Simulation summary

## Tl<sub>2</sub>Mg<sub>3</sub>Te<sub>4</sub> (P-3m1)
r²SCAN+rVV10 results
net magnetic moment μ: 0.00 μB per atom

## Li<sub>2</sub>ZnSnS<sub>4</sub> (Pmn2<sub>1</sub>)
r²SCAN+rVV10 results
formation energy per atom: -1.04 eV/atom

## Mg2Sn3O8 (P63mc), (0001) surface
r²SCAN results
remark: may be polar
surface energy γ: 0.95 J/m^2

## YNi<sub>3</sub> (R3m)
r²SCAN results
density: 7.79 g/cc
E<sub>coh</sub>: 4.80 eV/atom
DOS at the Fermi level: 0.827 per eV per atom

## RbAlTe2 (I4/mcm)
r²SCAN results
G-modulus: 13 GPa
Young's modulus: 31 GPa

## GaAl<sub>3</sub>O<sub>6</sub> (R3), Cl interstitial
r²SCAN, against HSE06's band edges results
depth of the donor charge transition level from the CBM: 3.40 eV
acceptor ionization energy ΔE<sub>A</sub> from the valence band edge: 3.43 eV
ionization energy of the deepest defect level, measured from the nearer band edge: 3.40 eV

## Ti<sub>2</sub>CoAl<sub>3</sub> (P4/mmm)
r²SCAN results
density: 4.50 g/cc
formation energy ΔE<sub>cp</sub> relative to the most competing phases: 39 meV atom⁻¹
E<sub>coh</sub>: 4.62 eV/atom
DOS at the Fermi level: 0.52 per eV per atom

## Zn2SiO4 (R-3), Co on Zn's site
r²SCAN, against HSE06's band edges results
depth of the donor charge transition level from the CBM: 3.04 eV
energy depth of the deepest Co-related level: 1.79 eV